## CoSi2(111) (Fm-3m)/HfS2(0001) (P-3m1) stack
r²SCAN+rVV10 results
shortest nearest-neighbor distance across the interface: 2.46 Å
interface dipole potential step ΔV: -0.04 eV

## Ni3Sn4(20-1) (C2/m)/PrH2(111) (Fm-3m) stack
r²SCAN+rVV10 results
interfacial work of separation: 1.96 J m-2
shortest nearest-neighbor distance across the interface: 1.63 Å
contact potential difference Φ(Ni3Sn4) − Φ(PrH2): 1.56 eV

## Nb3Pb–GaN(0001) interface
r²SCAN with HSE06 band edges results
remark: this method failed its lab check
Ec − EF at the interface: 0.79 eV
EF − Ev at the interface: 2.36 eV

## Im-3m V(100) on I-42m Cu2ZnSiTe4(001)
r²SCAN+rVV10 results
shortest nearest-neighbor distance across the interface: 2.62 Å
interface dipole potential step ΔV: -0.63 eV

## TiO2(101) (P42/mnm)/Pt(111) (Fm-3m) stack, which rearranged
r²SCAN+rVV10 results
remark: this method missed its lab check
bulk-crystal DC dielectric constant of the film material in the thickness direction: 476
electronic contribution to the film material's bulk dielectric constant along the normal: 7.46

## Zn0.5Hg0.5Se/MgSe0.3125S0.6875 interface, strained to InP (110)
HSE06 with spin–orbit coupling results
conduction band offset Ec(MgS0.6875Se0.3125) − Ec(Hg0.5Zn0.5Se): 1.551 eV
valence band offset Ev(Hg0.5Zn0.5Se) − Ev(MgS0.6875Se0.3125): 1.218 eV
calculated band gap of Zn0.5Hg0.5Se: 0.850 eV
calculated band gap of MgSe0.3125S0.6875: 3.618 eV

## Ti2AlN(0001) (P63/mmc)/BaMg2As2(0001) (P-3m1) stack
r²SCAN+rVV10 results
shortest nearest-neighbor distance across the interface: 2.66 Å
interface dipole potential step ΔV: 2.13 eV

## CaZrO3/BaTiO3 on SrTiO3(001)
a dielectric-dependent hybrid with spin–orbit coupling results
valence band offset Ev(CaZrO3) − Ev(BaTiO3): -0.828 eV
calculated band gap of CaZrO3: 6.229 eV
calculated band gap of BaTiO3: 3.203 eV